Calculated properties

## trigonal Cl2 Cu1 Na1 in P3m1, trigonal
HSE results
theoretical band gap: 2.8 eV

## tetragonal As1 Ba1 Fe2 P1 in I4mm, tetragonal
SevenNet-0 (machine-learned potential) results
volume: 19 Å³ per atom